DFT results

formula, symmetry, case, method, minimum P-Ta distance [angstrom], minimum P-N distance [angstrom]
TaN, "P6̄2m, no. 189", "P interstitial defect, another low-energy configuration, substitutional P on the N sublattice with the ejected N left off-lattice, P with 5 Ta and 3 N neighbors and 0.19 Å from the closest N site of the perfect crystal", DFT-r2SCAN, 2.22, 2.49